Computed values

cubic BN (No. 216), nitrogen vacancy neighboring an interstitial hydrogen atom, +1 charge state, S = 1/2, near-C3v symmetry / r2SCAN on HSE06 geometries / net spin on all the B atoms 0.73 electrons / net spin on all the H atoms 0.16 electrons / net spin on all the N atoms 0.11 electrons